Task: estimate the rev-vdW-DF2 result for AlH(CH3)2 adsorbed on the N(CH3)2-precovered Al-terminated Al3Ti(110) surface (3.6 N(CH3)2/nm²) (A = 1.4 nm²) (remark: this method missed its lab check on clean surfaces; the layer rearranges into a higher form than its reference, and a lower one may exist; an adsorbed state may be short-lived; it may split as it lands).
Answer: adsorption energy (negative if bound) -1.15 eV

Q: What does r2SCAN give for a 4H-decorated Si vacancy near the HfO2/Si(001) interface (interface 1 (HfO2 on the upper Si(001) face), 3.1 Å into the Si) (remark: one site in one model; includes a wider rearrangement of the stack; not checked against measurements)?
A: The binding energy (positive if bound) relative to 4 free H atoms (charge 0 before and after) is 11.83 eV and the binding energy (positive if bound) relative to 4 free H atoms (Fermi level at the CBM of Si) is 11.83 eV.